DFT results

DFT (LDA) run on a bilayer of MoSiGeN4 (N-Si-N-Mo-N-Ge-N from the bottom) on MoSiGeN4 (N-Ge-N-Mo-N-Si-N from the bottom) in AbBcBbA AcCbCcA stacking, sites lettered from the bottom, anions in capitals (remark: not checked against measurements) finished: energy relative to AbBcBbA BaAcAaB stacking = 73.37 meV per unit cell, interlayer spacing between the facing atomic planes = 3.637 Å
optB86b-vdW run on bilayer of WSiGeN4 (N-Ge-N-W-N-Si-N from the bottom) on MoSi2N4 in AbBcBbA CbBaBbC stacking, sites lettered from the bottom, anions in capitals, strained to a common lattice (remark: not checked against measurements) finished: energy relative to AbBcBbA BaAcAaB stacking = 35.14 meV per unit cell, interlayer spacing between the facing atomic planes = 3.044 Å, electrostatic potential step (vacuum above minus below) = 525.6 mV, interlayer shear mode of rigid layers = 9.5 cm-1, interlayer breathing mode of rigid layers = 27.4 cm-1